[optB88-vdW//rev-vdW-DF2] adsorbed H atom on TiN(100) with mixed N–Ti termination (remark: the same calculation in rev-vdW-DF2 missed its lab check): reaction energy of formation from gaseous H₂ = 0.19 eV
[DFT-r2SCAN] Al (Fm-3m), Ru-O pair (Ru on Al's site and interstitial O), 108-site supercell (remark: not checked against measurements; may not be converged with the k-mesh): E_bind for the most energetically favourable geometry found (positive if bound) = 0.066 eV
[LAK on r2SCAN geometries] amorphous In-Ga-Zn-O (In:Ga:Zn = 5:1:6), O atom (neighbours Zn at 1.97 Å (which has 4 O), In at 2.08 Å (6 O), In at 2.08 Å (5 O); 2.38 Å from the defect) at interstitial H (charge 0; as H on metal; nearest metals Zn at 1.7 Å, Zn at 1.7 Å, In at 3.0 Å, Ga at 3.3 Å and Zn at 3.7 Å) (remark: a learned potential made the glass; the structure isn't a minimum in HSE06; this form is never the stable one in HSE06): ¹⁷O Fermi contact term = -44.7 MHz, smallest-magnitude principal value of the ¹⁷O hyperfine tensor = -24.9 MHz, principal value of A(¹⁷O) with the second-largest magnitude = -25.1 MHz, ¹⁷O hyperfine tensor eigenvalue of greatest magnitude = -84.1 MHz
[harmonic transition-state theory on r2SCAN+rVV10//rev-vdW-DF2] surface reaction CH₃CH(CH₃)OH_ads → CH₃CH(CH₂)OH_ads + H_ads on single-crystal Co(0001) (remark: the same calculation in rev-vdW-DF2 missed its lab check on barriers): log10 of the rate constant of the forward reaction in s⁻¹ at 200 °C = 3.4, log10 of the rate constant of the forward reaction in s⁻¹ at 300 °C = 4.9, log10 of the rate constant of the forward reaction in s⁻¹ at 400 °C = 6.0, common logarithm of the rate constant of the back reaction in s⁻¹ per site, at 300 °C and unit coverages = 4.9, log10 of the reactive sticking probability at 300 °C = -4.6
[r2SCAN+rVV10] perovskite (SrTiO₃)_8 containing 7 substitutional Zr at Ti positions, single quasirandom supercell with P-1 symmetry at zero stress (remark: not checked against measurements): maximum deviation of oxygen from its ideal crystallographic position = 0.50 angstrom
[r2SCAN-D4//ωB97X-D3(BJ)] dissociative electron attachment to gas-phase SiHFBr yielding F⁻ and SiHBr (remark: not checked against measurements): thermochemical onset at 0 K = 2.06 eV
[HSE06 on r2SCAN geometries] amorphous In-Ga-Zn-O (In:Ga:Zn = 2:1:1), In atom (bonded to 5 O; 3.61 Å from the defect) at an O vacancy (charge 0; the missing O was bonded to 4 In; nearest metals In at 1.7 Å, In at 1.9 Å, In at 2.4 Å, In at 2.7 Å and In at 3.6 Å) (remark: such values missed their lab check, which had only other elements; a learned potential made the glass): QCC C_Q for In-115 = 173 MHz
[DFT-HSE06] AlN (wurtzite), In content 8.33% of all cation sites, In in alternate (0001) layers only, supercell of Al₄₄In₄N₄₈, σ_ij = 0 for all components (remark: this method missed its lab check): calculated electronic band gap (counting any defect levels) = 4.75 eV
[DFT-PBEsol] polar orthorhombic (Pca2_1) HfO₂, Zr on 75% of cation sites, dopants filling adjacent cation planes in turn, planes normal to the polar phase's c axis, supercell of Zr₂₄Hf₈O₆₄, σ_ij = 0 for all components: a-axis lattice constant = 5.250 angstrom, unit-cell parameter b = 5.042 angstrom, c-axis length = 5.063 angstrom
[r2SCAN+rVV10] t-HfO₂ (110) slab in vacuum (P42/nmc, 6 cation layers), Miller indices referred to a 3.6 × 3.6 × 5.2 Å cell, under -1.5% biaxial strain, clean surfaces (remark: not checked against measurements; it may have no barrier to the lower form; only metastable): surface energy γ (mean of both faces, relative to the equally strained crystal) = 2.18 J m-2, energy relative to the unstrained bulk monoclinic (P21/c) phase = 723.2 meV per cation, energy relative to the most stable structure found for this film = 121 meV per cation, magnitude of the vacuum-level step across the film = 0.01 eV
[rev-vdW-DF2] surface reaction BH₂OC(CF₃)(CHC(CF₃)(O))(ads) → hfac(ads) + BH₂(ads) on Ru(0001), hfac: hexafluoroacetylacetonate (remark: this method missed its lab check): activation energy from the adsorbed reactant = 0.72 eV, apparent activation barrier, referenced to the gas-phase reactant = -2.47 eV
[PBE0-D3(BJ)/SMD//B3LYP-D4 with no outer waters] aqueous conversion of [Ge(C3H4O3)(OH)2(H2O)] (trigonal bipyramidal, singlet, ligand bound by 1 alcohol O and 1 carboxyl O) to [Ge(C3H5O3)(OH)3] (tetrahedral, singlet, ligand bound by 1 alcohol O, protonated at carboxyl O), balanced by liquid water; ligand, in any protonation state: L-lactate (remark: not checked against measurements): standard Gibbs energy change at 25 °C = 7.0 kJ mol⁻¹